Computed values

compound & symmetry & case & theory & remark & result \\
\hline
BaCu4P2 & Cmmm & - & r2SCAN & - & lowest zone-centre optic mode frequency (negative when imaginary) 71.00 1/cm \\
Ti2CAs & R3m & - & PET-MAD-S 1.6 (machine-learned potential) & without LO-TO splitting & highest Γ-point phonon frequency 574 1/cm \\
ordered MoS1.5Te0.5 & P3m1 & - & r2SCAN+rVV10 & - & density of states within about 0.2 eV of the Fermi energy 0.319 states/eV per atom \\
Ta3TiC2 & Pm & - & PBEsol & - & atomic volume 13.4 Å3/atom \\
ordered Ga0.4Al0.6As & Cm & -0.8% [100] uniaxial strain & SevenNet-0 (machine-learned potential) & - & energy relative to the unstrained structure 0.441 meV per atom; σ (uniaxial, tension positive) -0.745 GPa \\
AgBi3S6 & P-1 & - & MACE-MPA-0 (machine-learned potential) & without LO-TO splitting & highest Γ-point phonon frequency 292 1/cm \\
RuCuAl & P4/nmm & on the lattice of FeCuAl & PBEsol & without LO-TO splitting & highest Γ-point phonon frequency 374 1/cm \\
W2Mo2Si7Ge & I4mm & - & r2SCAN & - & lowest zone-centre optic mode frequency (negative when imaginary) 155.2 1/cm \\
ordered Ga0.625Al0.375P & P3m1 & - & LAK & - & calculated smallest direct gap 2.407 eV \\
MgBeGe2P4 & I-4 & (001) in-plane biaxial strain of -2.4% & r2SCAN & - & lowest zone-centre optic mode frequency (negative when imaginary) 119.9 1/cm; relative permittivity εr (electronic contribution, averaged over directions) 9.287; n_avg (long-wavelength limit, mean over directions) 3.047 \\
BeCd3S2Te2 & Fmm2 & - & HSE06 & - & calculated smallest direct gap 1.670 eV \\
LaZnSi & P-6m2 & biaxially strained by +3% in the (0001) plane, cell otherwise fixed & PET-OMAD-S (machine-learned potential) & - & energy relative to the unstrained structure 22.21 meV per atom; average in-plane stress (tensile positive) 5.133 GPa \\